First-principles data

formula & symmetry & system & functional & remark & surface energy per unit area [J/m2] \\
\hline
silver thiogallate (11$\bar{2}$6) & R$\bar{3}$m & - & r2SCAN & - & 0.21 \\
Tc2SBr2Cl4 & C2/m & (110) surface & r2SCAN+rVV10 & perhaps lowered by a distortion & 0.37 \\
HfN & P63/mmc & (10-10) surface & r2SCAN & - & 2.05 \\
PtFeSi (112) & Pnma & - & r2SCAN & - & 1.50 \\
Pd$_{11}$CoHf$_4$ (110) & C2/m & - & r2SCAN & - & 1.97 \\
Hf$_8$N$_5$ (001) & P$\bar{4}$m2 & - & r2SCAN & - & 1.73 \\
Rb$_3$K$_4$Mg$_8$Ga$_8$(NO)F$_{48}$·H$_2$O (1$\bar{1}$1) & P1 & - & r2SCAN & perhaps lowered by a distortion & 0.64 \\
NbPO5 & P42/m & (001) surface & r2SCAN & may be polar & 1.26 \\
Mn2Ir & Cmmm & (010) surface & r2SCAN & - & 2.47 \\
Y3SiH4 & P4/mmm & (103) surface & r2SCAN & - & 1.20 \\
Ga$_6$CdGeAs$_8$ (010) & Imm2 & - & r2SCAN & - & 0.61 \\
Re$_2$WScC$_3$ (0001) & P3m1 & - & r2SCAN & - & 3.26 \\